Computed values

RaBaS2 (space group R-3m) by DFT-r2SCAN => D_calc 5.11 g/cm³, decomposition energy ΔEd (compound minus competing phases) 3 meV per atom, cohesive energy per atom 4.70 eV per atom
Li₂GeTe₃ (space group Cmc2₁, #36) by HSE06 with spin-orbit coupling => HSE06+SOC band gap 1.29 eV, VBM spin splitting (HSE06) 20 meV, Rashba spin-orbit coupling parameter at the top of the valence band in HSE06 0.35 eV Å, fraction of the valence-band-edge spin texture along a single axis (HSE06) 100 %, HSE06 overall share of valence-band-edge spins along a single axis 100 %, HSE06 spin splitting at the conduction band minimum 3 meV
Te₃O₅F₂ (space group P2₁, #4) by r²SCAN, of the electrons alone, at long wavelengths => Δn 0.110, refraction index 2.080
Ga₂Te₅(NH₂)₂ (space group P1, #1) by HSE06+D3 => calculated minimum vertical gap between the valence and conduction bands 1.79 eV, D_calc 5.14 g/cm³, decomposition energy ΔEd (compound minus competing phases) 30 meV per atom